First-principles data

At the r2SCAN meta-GGA level, AgScSr2Te4 in P2/m, monoclinic shows a heat of formation of -1.39 eV atom⁻¹.
According to GAM, Ga on the Au site (next to 6 Au, 6 La and 2 Sr) in Au6La5Sr in C2/m, monoclinic (site fraction 1/18) has an electronic DOS in a window of about ±0.4 eV centered on the Fermi energy of 1.271 states/eV per atom.
At the r²SCAN+SOC level, a neutral vacancy on the C sublattice in Ge5Si2C in Cmm2, orthorhombic (32-atom host supercell) (remark: doubtful: a label or description may not fit the structure that was computed) shows an electronic DOS in a window of about ±0.4 eV centered on the Fermi energy of 0.172 states/eV per atom.
At the r²SCAN+rVV10 level, a neutral vacancy on the Pb sublattice in TaAlPb2O6 in Fm-3m, cubic (30-atom host supercell) shows a computed largest energy gap near the Fermi level of 2.725 eV and a computed E_LUMO − E_HOMO of 0.168 eV.
According to PET-OMAD-S (machine-learned potential), MoHfSi in P-62m, hexagonal has a Voigt–Reuss–Hill shear modulus of 91.42 GPa, a Hill Young's modulus EH of 234.3 GPa, an elastic modulus C11 of 302.5 GPa, an elastic modulus C12 of 118.3 GPa, an elastic modulus C13 of 132.8 GPa and an elastic modulus C33 of 242.8 GPa.
At the r2SCAN meta-GGA level, BaGeAsP in I212121 shows a mass density of 4.816 g cm⁻³, a mean nearest-neighbour distance of 2.598 Å, a lattice parameter a of 7.291 Å, a lattice constant b of 7.391 Å, a lattice parameter c of 8.084 Å and an average distance between P and its 2 nearest neighbours of 2.346 Å.
According to HSE06 hybrid DFT, SnSiGe2 in C222 has a computed largest energy gap near the Fermi level of 0.882 eV and a computed E_LUMO − E_HOMO of 0.882 eV.
According to rev-vdW-DF2, NbPo2H in R3m, rhombohedral (remark: without LO-TO splitting) has an ω_max(Γ) of 829 1/cm.
According to DFT-LDA, Cd2Sn2Se3Te in P4mm has a computed VBM–CBM gap of 0.00 eV.
According to r2SCAN meta-GGA, a neutral vacancy on the Mn sublattice (next to 4 Ge and 8 Mn) in ordered Mn3Ge0.5Si0.5 in P4/mmm, tetragonal (pure-element reservoirs, 32-atom supercell) has a formation energy E_f of 0.87 eV.
According to r2SCAN meta-GGA, Al3AuIr2Zr3 in P-62m, hexagonal has a heat of formation of -0.90 eV atom⁻¹.
At the HSE06 hybrid DFT level, the (100) surface of Ag4Pd2Ba in I4/mmm, tetragonal (3.5 Å thick) (remark: doubtful: it includes the strain energy of another functional's geometry) shows a surface energy of 0.91 J m-2.
According to r2SCAN meta-GGA, the (11-20) surface of NbZrHf2N4 in P-6m2, hexagonal (7.7 Å thick) has an E_vac − EF of 4.05 eV.
According to GGA-PBEsol, the (0001) surface of CuNi3Co2 in P-3m1, trigonal (6.1 Å thick) has a magnetic moment of 0.93 Bohr magnetons per atom.
At the r²SCAN+SOC level, the (11-20) surface of AgPdPtB in R3m, rhombohedral (9.2 Å thick) shows a computed VBM–CBM gap of 0.00 eV.
According to vdW-DF3-opt1, a neutral vacancy on the Pt sublattice (site 3 of 4) in InCu2Pt9 in P4/mmm, tetragonal (pure-element reservoirs, 24-atom supercell) (remark: doubtful: it includes the strain energy of another functional's geometry) has a formation energy E_f of 1.70 eV.
According to HSE06 hybrid DFT, Bi substituting for Se (site 1 of 2) in Pb7S2Se3Te2 in P-1 (1 in 6) has a computed largest energy gap near the Fermi level of 0.661 eV and a computed E_LUMO − E_HOMO of 0.000 eV.
According to r2SCAN meta-GGA, a neutral W vacancy (site 2 of 2) in TaNb3W2C3 in P3m1 (36-atom cell, from the pure elements) has a formation energy E_f of 3.52 eV.
According to BLYP, the (010) surface of Sr2InReO6 in P21/c (11.5 Å film) (remark: doubtful: it includes the strain energy of another functional's geometry) has a surface energy of 0.98 J m-2.
At the GGA-PBEsol level, the (100) surface of MnFe3Ni in I4mm (9.7 Å film) shows an electronic DOS in a window of about ±0.2 eV centered on the Fermi energy of 1.463 states/eV per atom, a spin polarization near EF of -24.77 % and a maximum site-projected spin moment of 3.641 μ_B.
At the r2SCAN meta-GGA level, Zn on the Ga site in Al2GaCa2 in C2/m, monoclinic (site fraction 1/6) shows a lattice parameter a of 10.96 Å, a lattice constant b of 4.466 Å, a lattice parameter c of 11.11 Å, a ⟨d⟩ from the doped site to its 4 NNs of 2.665 Å and a ΔV_atom/V_atom of -0.066 %.
At the GGA-PBEsol level, Ca2Pd6As3 in P31m shows an electronic DOS in a window of about ±0.4 eV centered on the Fermi energy of 0.361 states/eV per atom.
According to DFT-LDA, the (110) surface of InRu4Sc5 in P4/mmm, tetragonal (6.8 Å thick) has an electronic DOS in a window of about ±0.2 eV centered on the Fermi energy of 1.030 states/eV per atom.
According to r2SCAN meta-GGA, a neutral vacancy on the Ta sublattice in Al5CoTa in P4/mmm, tetragonal (pure-element reservoirs, 28-atom supercell) has a formation energy E_f of 0.10 eV.
At the r2SCAN meta-GGA level, half-Heusler CuMgSb shows an electronic DOS in a window of about ±0.4 eV centered on the Fermi energy of 0.110 states/eV per atom.
At the HISS level, a two-dimensional (2D) nanosheet of TaS2 shows an E_vac − EF of 5.24 eV.
At the MACE-MPA-0 (machine-learned potential) level, Mn on the Al site in MoSi2-type AlAu2 (site fraction 1/9) shows a substitution energy of 0.56 eV.
According to r2SCAN meta-GGA, Fe2Si in P-3m1, trigonal (remark: doubtful) has a maximum site-projected spin moment of 2.773 μ_B.
At the LDA+U level, Mn on the Al site (site 4 of 4) in kyanite (Al2SiO5) (site fraction 1/8) shows a total spin magnetic moment of the cell of 4 μ_B and a maximum site-projected spin moment of 3.764 μ_B.
According to GGA-PBEsol, the (10-10) surface of GaScMg in P63/mmc, hexagonal (12.3 Å thick) has a surface energy of 1.70 J m-2.
At the HSE06 hybrid DFT level, TaTi2 in P6/mmm, hexagonal (remark: doubtful: it includes the strain energy of another functional's geometry) shows a heat of formation of 0.07 eV atom⁻¹.
According to PBEsol+DMFT, Bi on the Pt site in L12 Pt3Co (site fraction 1/24) has a largest paramagnetic-state d-shell local moment at long times of 1.684 μ_B and a maximum equal-time d-shell moment of 1.938 μ_B.